Calculated properties

formula & space group & case & method & result \\
\hline
GeSi9C4 & Cm & As substituting for Si (site 4 of 9), 1 in 18 & r2SCAN & D(E) averaged from about 0.4 eV below to about 0.4 eV above E$_F$ 0.129 states/eV per atom \\
cadmium selenide & - & (110) surface slab, about 9 Å thick, with sulfur in place of the outermost selenium & r2SCAN+D3(BJ) & ionization energy 6.10 eV \\